First-principles data

Within DFT-r2SCAN, Ca6 Cr1 O7 S1 in F-43m is found to have a spin polarisation near the Fermi level of 99.99 % and a largest spin moment on one atom of 1.979 μB.

Nb4GaC2 in R-3m was studied in PET-MAD-S 1.6 (machine-learned potential), where its formation energy equals -0.60 eV per atom.

Within DFT-PBEsol, GaSe (gallium monoselenide) in Fm-3m is found to have a density of states within about 0.2 eV of the Fermi level of 0.400 states/eV per atom, a mean Fermi velocity of 10.20 10⁵ m/s and an energy relative to the I4/mmm structure of 5.12 meV/atom.

Within HSE06+D3(BJ), C8H9NOS in P-1 (at p = 1.5 GPa) is found to have a calculated band gap of 4.44 eV.